Computed values

DFT-HSE06 run on ordered PbZr0.5Ti0.5O3 (R3m), W substitutional on Zr (remark: spin-orbit coupling matters here, and is left out; less sure for a partly filled d or f shell; the host's gap is unsure) finished: transition level above valence band (+2/+1) = 3.00 eV, transition level below conduction band (+2/+1) = 0.93 eV, transition level above valence band (+1/0) = 3.26 eV, transition level below conduction band (+1/0) = 0.66 eV